Computed values

According to rev-vdW-DF2, an ordered monolayer of the carboxylic acid C7H6O2 (R-COOH → RCOO* + H*, R = phenyl, H* on a surface anion) on bare hexagonal La2O3(0001) (surface density 3.74 molecules per nm², 2 in each cell) (remark: this kind of calculation missed its lab check; such changes were mostly too negative; includes a rearrangement of the surface) has a work function shift relative to the uncoated surface, from the vacuum potential step in the absence of band bending of -1.27 eV.
At the HSE06 level, Co at an interstitial site in zinc blende BP (+1 charge state with 2 unpaired e⁻) (remark: from a small supercell, whose images affect the defect strongly) shows an isotropic on-site force constant of Co of 13.8 eV/Å².